Calculations on the reaction HfCl2* + 2 F* → Hf vacancy + HfF2Cl2(g) at a top Hf atom (originally bonded to 6 F) on (1̄11) HfF₄ (1.78 nm² surface cell) with HSE06-D3(BJ)//r2SCAN+rVV10 (remark: not checked against measurements) yield an energy change on desorption of the etch product of 2.80 eV. Calculations on the reaction Ga(C2H5)* + 2 F* → Ga vacancy + GaF2(C2H5)(g) at a top Ga atom (originally bonded to 6 F) on GaF3(01-12) at its sixfold site (2.01 nm² cell) with rev-vdW-DF2//r2SCAN+rVV10 (remark: not checked against measurements; a state may be metastable) yield an energy change on desorption of the etch product of 3.52 eV. With HSE06-D3(BJ)//r2SCAN+rVV10, we obtain for the reaction Si(tfac)4* + 4 H* (on O) → Si vacancy holding 4 H + Si(tfac)4(g) (tfac = trifluoroacetylacetonate) at a top Si atom (originally bonded to 4 O) on a-SiO₂ carrying 1.4 free OH nm⁻² (1.45 nm² surface cell) (remark: not checked against measurements; a state may be metastable; another Si also takes a fifth neighbour, which the equation doesn't show; crowded by its periodic images; one patch of a glass that a learned potential made; the site is in a strained three-membered ring; the surface is metastable, as it has a lower form) an energy change on desorption of the etch product of 2.44 eV. Calculations on the reaction Hf(CF3COO)3* + F* → Hf vacancy + HfF(CF3COO)3(g) at a top Hf atom (originally bonded to 6 F; already out on the surface, 6.3 Å from its lattice site) on fluorinated (1̄11) facet of m-HfO₂ carrying 18.3 F per square nanometre (surface: rebuilt, cell area: 1.31 nm²) with HSE06-D3(BJ)//r2SCAN+rVV10 (remark: not checked against measurements; includes a rearrangement of the surface; the surface has many rebuilt forms, and lower ones may exist; the surface is metastable, as it has a lower form) yield an energy change on desorption of the etch product of 4.04 eV. Calculations on the reaction Sc(OCH3)3* → Sc vacancy + Sc(OCH3)3(g) at a top Sc atom (originally bonded to 6 F) on ScF₃ (100) facet at its site of sixfold coordination (1.62 nm² surface cell) with rev-vdW-DF2//r2SCAN+rVV10 (remark: not checked against measurements; includes a rearrangement of the surface; the vacancy's form may be peculiar to r2SCAN+rVV10) yield an energy change on desorption of the etch product of 4.55 eV. With rev-vdW-DF2//r2SCAN+rVV10, we obtain for the reaction Cu(PF3)* + 2 Cl* → Cu vacancy + CuCl2(PF3)(g) at a top Cu atom (originally bonded to 4 Cl) on (001) CuCl₂ (1.67 nm² surface cell) (remark: not checked against measurements; a lower magnetic state may exist; a state may be metastable; its electronic state is in doubt) an energy change on desorption of the etch product of 1.85 eV. Calculations on the reaction Ca(OCH3)2* + 2 H* (on O) → Ca vacancy holding 2 H + Ca(OCH3)2(g) at a top Ca atom (originally bonded to 5 O) on (100)-oriented CaO with a clean surface (1.37 nm² surface cell) with ωB97M-V//r2SCAN+rVV10 (remark: not checked against measurements) yield an energy change on desorption of the etch product of 4.23 eV. Calculations on the reaction Zr(dmae)2* + 2 F* → ZrF2(dmae)2(g) (dmae = 2-dimethylaminoethoxide) at the added Zr atom (originally bonded to 6 F) on β-ZrF4(100) with one added ZrF4 unit (1.54 nm² cell) with rev-vdW-DF2//r2SCAN+rVV10 (remark: not checked against measurements) yield an energy change on desorption of the etch product of 2.69 eV. With HSE06-D3(BJ)//r2SCAN+rVV10, we obtain for the reaction Al(NH2)2* + F* → Al vacancy + AlF(NH2)2(g) at a top Al atom (originally bonded to 3 O and 3 F) on fluorinated α-Al2O3(0001), with 15.3 F per nm² (1.37 nm² cell) (remark: not checked against measurements; a state may be metastable) an energy change on desorption of the etch product of 4.94 eV. Calculations on the reaction Zn(PEt3)* + 2 F* → Zn vacancy + ZnF2(PEt3)(g) at a top Zn atom (originally bonded to 5 F) on ZnF2(110) (1.65 nm² cell) with r2SCAN+rVV10 (remark: not checked against measurements) yield an energy change on desorption of the etch product of 5.05 eV. With HSE06-D3(BJ)//r2SCAN+rVV10, we obtain for the reaction Al(CF3COO)* + 2 F* → AlF2(CF3COO)(g) at the added Al atom (originally bonded to 5 F) on defective α-AlF₃(011̄2) surface with one AlF₃ added as an ad-unit (1.92 nm² surface cell) (remark: not checked against measurements; a state may be metastable) an energy change on desorption of the etch product of 3.12 eV. With r2SCAN+rVV10, we obtain for the reaction Sn(PMe3)* + 4 F* → Sn vacancy + SnF4(PMe3)(g) at a top Sn atom (originally bonded to 5 O and 1 F) on fluorinated rutile SnO₂(110) (9.3 F/nm²) (1.29 nm² surface cell) (remark: not checked against measurements; a state may be metastable; sensitive to the slab's thickness) an energy change on desorption of the etch product of 4.92 eV.